First-principles data

According to DFT (r2SCAN), the 119Sn Mössbauer spectrum of LiGaSnF6 [P312] has a Sn Mössbauer isomer shift with respect to CaSnO3 or SnO2 of 4.66 mm/s, a tin quadrupole splitting Δ of 0.24 mm/s, a Vzz at the Sn nucleus of -2.88 ×10²¹ V/m² and a ηQ(Sn) of 0.00.

At the DFT (r2SCAN) level, RbAm(NH2)3 [C2/c] shows a nearest-neighbour N–H distance of 1.02 angstrom, a nearest-neighbour Am–N distance of 2.59 angstrom and a nearest-neighbour Rb–N distance of 3.09 angstrom.